First-principles data

Within DFT-r2SCAN, Hg2Cd2S3Se (#156) ((11-20)-plane biaxial strain: -1.5%) is found to have an out-of-plane strain normal to (11-20) of 1.790 %.
Ti2InC (P63/mmc) (-0.75% biaxial strain in the (11-20) plane) was studied in DFT-PBEsol, where its out-of-plane strain normal to (11-20) equals 0.339 %.